low-density a-InGaZnO4 model with ρ = 4.75 g·cm⁻³, O atom (neighbours Ga at 1.83 Å (which has 4 O), Zn at 1.96 Å (4 O), In at 2.18 Å (3 O); 3.1 Å from the defect) at an O vacancy holding one H (charge 0; as H on metal; the missing O was bonded to 2 In and 1 Zn; nearest metals In at 2.1 Å, Zn at 2.5 Å, In at 2.5 Å, Zn at 2.6 Å and Zn at 3.7 Å) by LAK on r2SCAN geometries (remark: a learned potential made the glass; this form is never the stable one in HSE06) → net s spin on the atom (in its PAW sphere) 0.008 electrons, net p spin on the atom (in its PAW sphere) 0.063 electrons
amorphous In-Ga-Zn-O (In:Ga:Zn = 2:1:1), O atom (neighbours Ga at 1.89 Å (which has 3 O), In at 2.12 Å (5 O), In at 2.24 Å (6 O), In at 2.61 Å (6 O); 3.39 Å from the defect) at an O vacancy with one H 2.0 Å away (charge 0; as H on metal; the missing O was bonded to 1 In, 1 Ga and 1 Zn; the metals nearest to the vacant site are Ga at 1.7 Å, In at 2.3 Å, Zn at 2.6 Å, Zn at 2.9 Å and Ga at 3.4 Å) by LAK on r2SCAN geometries (remark: a learned potential made the glass; this form is never the stable one in HSE06) → net s spin on the atom (in its PAW sphere) 0.003 electrons, net p spin on the atom (in its PAW sphere) 0.047 electrons